Simulation summary

In the lab, unstrained HfSiO4 (amorphous) shows a band gap of 6.0 eV. HfSiO4 (hafnium orthosilicate) (space group F-43m) (-1.2% uniaxial strain along [110]) was studied in GW (G₀W₀@PBE), where its calculated band gap Eg equals 7.0 eV. IrFe3Sc2 (space group R-3m) (spins 120° order) was studied in PBEsol, where its calculated band gap Eg equals 0.0 eV. Within evGW@r2SCAN, MnMgF6 (space group P312) is found to have a calculated band gap Eg of 8.6 eV. Experiment gives unstrained BiPtSe (pyrite type) a band gap of 0 eV (a metal, no gap). Within BEEF-vdW, BiPtSe (space group Pmn21) (+2.25% shear strain between [001] and [100]) is found to have a calculated band gap Eg of 0.0 eV.